First-principles data

| Crystal | Symmetry | Functional | Result |
|---|---|---|---|
| P2Se3 | C2 | optB86b-vdW | exfoliation energy 21.1 meV/Å² |
| GaCoNi₂Se₄ | P1 | r2SCAN meta-GGA | net magnetic moment 0.00 μB per atom |